DFT results

Within MGGAC, Mg3Se2Te (Cc, no. 9) (remark: doubtful) is found to have a harmonic average of the effective mass of holes over crystal directions of 1.024 mₑ.
Ga4SiGeSe2 (I-4, no. 82) was studied in PBEsol, where its harmonic average of the effective mass of holes over crystal directions equals 0.113 mₑ, its Hill shear modulus equals 32.37 GPa, its E_VRH equals 82.54 GPa, its maximum phonon frequency at Γ (simulation cell) equals 390.2 cm⁻¹, its mixing enthalpy with respect to I-42d Ga2GeSe and I-42d Ga2SiSe equals 0.328 meV/atom and its ν_VRH equals 0.275.
Within PBEsol+D3(BJ), Cs2KRbMg2Cd2Sb4 (Fmm2, no. 42) (remark: doubtful: the gap is so narrow that the bands may be inverted) is found to have a harmonic average of the effective mass of holes over crystal directions of 0.339 mₑ.
SbTeSe (C2/m) was studied in mTASK (remark: doubtful), where its harmonic average of the effective mass of holes over crystal directions equals 0.402 mₑ.